{"formula": "Ca8Pd7", "sg": "Pm-3m", "xc": "r²SCAN", "density [g/cm³]": 5.12, "energy above competing phases [meV/atom]": 28, "cohesive energy [eV/atom]": 3.65, "states at Fermi level [per eV per atom]": 0.39}
{"formula": "SmCuO2", "sg": "R-3m", "xc": "DD-RSH-CAM", "remark": "4f levels left out", "computed excess of the least direct gap over the band gap by DD-RSH-CAM [eV]": 0.12}